First-principles data

compound; symmetry; system; functional; remark; defect formation enthalpy ΔHf [eV]
Sr3TiFe2O9; P-3m1, No. 164; neutral Sr vacancy (V(Sr)) (site 2 of 2), 45-atom supercell, referenced to the pure elements; r²SCAN; doubtful; 8.75